[r2SCAN on a learned potential's paths] Zn3BeS4 (I-42m, no. 121), interstitial sulfur diffusion, path: the easiest: migration energy ΔE_m = 0.32 eV
[r2SCAN meta-GGA] BaCa14Mg (Amm2, no. 38), (100) surface, terminated by BaCa2Mg over Ca and, on the other side, terminated by Ca over 2 Ca, Ca and 4 Ca: average surface formation energy = 0.42 J/m^2, mean direction-averaged surface stress (tensile positive) = 0.1 N/m
[r2SCAN with HSE06 band edges] wurtzite BeSe, copper atom occupying a beryllium lattice site (CuBe) (remark: further charges may be stable): (0/-1) defect level above the top of the valence band = 1.34 eV, (0/-1) defect level below the bottom of the conduction band = 2.78 eV
[r2SCAN meta-GGA] RhIn2 (P4/mmm, no. 123), (110) surface, terminated by a half layer of In over Rh: directionally averaged tensile surface stress = -0.2 N/m
[r2SCAN+rVV10] Bi3SbTe6 (R-3m, no. 166), (0001) surface, terminated by 4 Te over Bi3Sb: calculated surface gap = 0.56 eV
[r2SCAN+rVV10] SnSe0.25Te0.75 (Pnma), random alloy: average nearest-neighbor distance d(Sn–Se) = 2.78 Å, average nearest-neighbor distance d(Sn–Te) = 2.97 Å
[r2SCAN meta-GGA] Mo4CrSi3 (I4/mcm, no. 140), (110) surface, terminated by a half layer of Si over 2 Mo: local magnetic moment of the topmost Cr atoms = 2.13 μ_B
[r2SCAN meta-GGA] CuGa2AsSe2 (I-4m2, no. 119): volume per atom = 22 Å^3/atom